crystal	space group	system	method	remark	result
Co1 Ga1 Mn1	I4mm	-	DFT-PBEsol	-	lattice parameter a 2.959 Å; unit-cell parameter c 8.280 Å; ρ 8.410 g/cc; average nearest-neighbor distance 2.477 Å; minimum distance between any two atoms 2.471 Å
LaY2B6	R-3m	-	DFT (r2SCAN)	-	longitudinal wave velocity of the polycrystalline aggregate 6.528 km/s; polycrystalline shear wave velocity 3.768 km/s; θ_D from elastic constants 530.8 K
(10-10)-oriented CmCl3 surface	P6_3/m	19.1-Å-thick slab	BEEF-vdW	-	maximum local spin moment 6.691 Bohr magnetons
(110)-oriented Ag4 Au4 Sn1 surface	I4/mmm	18.9-Å-thick slab	OFR2	-	calculated bandgap 0.00 eV
Y3Al4Ge2	P31m	As substituting for Ge, 1 in 6	vdW-DF2	-	density of states within about 0.4 eV of the Fermi energy 0.443 states/eV per atom
Sr3In4Al2	C2/m	(010) surface, 9.7 Å film	BEEF-vdW	-	E_vac − E_F 3.76 eV
Al7 As1 P2 Sb4	R3m	-	r²SCANh	-	calculated widest band gap in the vicinity of the Fermi level 1.240 eV; calculated energy of the lowest unoccupied state relative to the highest occupied state 1.240 eV
LuScTa2O8	P2	-	SevenNet-0 (machine-learned potential)	-	cell volume per atom 12.3 A^3/atom
Ca2 Na3 O6 Ta1	Fddd	chlorine-for-oxygen substitution (site 1 of 2), substitution level 1/12	hybrid DFT (HSE06)	-	calculated widest band gap in the vicinity of the Fermi level 4.106 eV; calculated energy of the lowest unoccupied state relative to the highest occupied state 1.054 eV; net magnetic moment of the simulation cell (spin only) 1 Bohr magnetons
(100)-oriented Pb4 Sn1 Te5 surface	Immm	6.8-Å-thick slab	DFT (r2SCAN)	-	electron affinity 4.24 eV
(100)-oriented Cu1 Rh1 Si2 Zr1 surface	I-4m2	7.5-Å-thick slab	PET-MAD-S 1.6 (machine-learned potential)	-	E_surf 2.18 J/m2
(100)-oriented Ge1 La1 O1 Rh1 surface	P4/nmm	8.2-Å-thick slab	hybrid DFT (HSE06)	doubtful: it includes the strain energy of another functional's geometry	E_surf 1.30 J/m2
MgCd3S2Se2	R3m	-	MACE-MPA-0 (machine-learned potential)	-	Hill shear modulus 14.08 GPa; VRH Young's modulus 38.32 GPa; elastic modulus C11 69.97 GPa; elastic modulus C12 35.97 GPa; elastic modulus C13 30.95 GPa; elastic modulus C33 76.66 GPa
Sc5AsTe5	C2/m	(100) surface, 18.1 Å film	DFT (LDA)	-	density of states within about 0.2 eV of the Fermi energy 0.545 states/eV per atom
(10-11)-oriented O12 Sc6 Te1 surface	R-3	11.8-Å-thick slab	DFT-PBEsol	-	calculated bandgap 2.79 eV
O1 Zr3	R-3c	bismuth-for-zirconium substitution, substitution level 1/24	DFT-PBEsol	-	substitution energy E_sub 1.08 eV
HgZn7SeTe7	Pm	neutral Zn vacancy (site 7 of 7), 32-atom cell, from the pure elements	DFT-PBEsol	doubtful	ΔE_f 1.80 eV
Ag1 Br4 Cl2 Cu1 Rb2	I4/mmm	neutral copper-on-silver antisite, 40-atom supercell, referenced to the pure elements	DFT-PBEsol	-	ΔE_f -0.19 eV
Ba1 Ca3 Cd8 Sr4	R3m	-	hybrid DFT (HSE06)	doubtful	density of states within about 0.4 eV of the Fermi energy 0.678 states/eV per atom
Ru3 Sb2 Ti2	R3m	-	DFT (LDA)	-	calculated widest band gap in the vicinity of the Fermi level 0.298 eV; calculated energy of the lowest unoccupied state relative to the highest occupied state 0.298 eV
Ta2PtPd4	C2/m	-	MACE-MPA-0 (machine-learned potential)	-	Hill shear modulus 82.13 GPa; VRH Young's modulus 218.7 GPa; Poisson's ratio ν_H in the Hill approximation 0.332; longitudinal wave velocity of the polycrystalline aggregate 4.697 km/s; polycrystalline shear wave velocity 2.357 km/s; θ_D from elastic constants 313.9 K
Cd1 Ir4 Mo11	I4_1/amd	distant dopant pair	DFT (r2SCAN)	doubtful	energy of the pair relative to the two isolated defects 0.810 eV
(110)-oriented Au1 Ca1 In2 surface	Cmcm	8.4-Å-thick slab	vdW-DF-cx	-	density of states within about 0.2 eV of the Fermi energy 0.457 states/eV per atom
ordered In0.5Al0.5N	Pmn2_1	neutral nitrogen vacancy (site 3 of 4), cell size N_atoms = 32	DFT (r2SCAN)	doubtful: the moment doesn't fit the electron count, so bands are partly filled on this k-mesh	net magnetic moment of the simulation cell (spin only) 0.625 Bohr magnetons; maximum local spin moment 0.028 Bohr magnetons